{"formula": "Ca2SnO4", "sg": "#55", "case": "P_O center (4-fold site), 1 of 16 replaced", "xc": "SOGGA11", "total magnetic moment per cell [μB]": 1, "highest spin magnetic moment among all atomic sites [μB]": 0.309}